{"compound": "CaCl2-type VO2", "method": "DFT (PBE)", "formation energy [eV/atom]": -2.4, "lab value": "VO2 (II): formation enthalpy = -721 kJ/mol (298 K)"}